Simulation summary

compound & space group & method & result \\
\hline
O6 Ta2 W1 & P4$_{2}$/mnm, #136 & r2SCAN+U & shear modulus 98.6 GPa; Young's modulus 260 GPa; Poisson ratio 0.32; density 9.98 g/cm³; hydrostatic bulk modulus 237 GPa; universal anisotropy index 2.5 \\
As1 I1 Zn2 & I-42d, #122 & r2SCAN+rVV10 shifted to the HSE06 gap & computed onset above band gap 0.05 eV; onset of direct absorption at 10 per μm 3.34 eV; direct absorption at 589 nm 0.00 per μm; efficiency of an ideal solar cell 0.5 μm thick by direct absorption 14.7 % \\